First-principles data

Task: estimate the HSE06 at r2SCAN's lattice result for a La dopant on a Hf site complexed with interstitial H in ferroelectric orthorhombic hafnium(IV) oxide (charge -2, C1 symmetry).
Answer: shortest H–Hf bond length at the defect 2.023 Å

Task: estimate the HSE06 at r2SCAN's lattice result for a Hf dopant on an Al site complexed with interstitial H in rhombohedral lanthanum aluminium oxide (R-3c, rhombohedral) (charge 0, C1 symmetry).
Answer: H–Hf bond length at the defect 1.886 Å